Computed values

gaseous AuBr3, name: gold tribromide; binary-encounter-Bethe (BEB) theory on G0W0 levels//ωB97X-D3(BJ) (remark: not checked against measurements); peak total electron-impact ionization cross section: 18.5 Å²; electron energy at the peak of the ionization cross section: 65 eV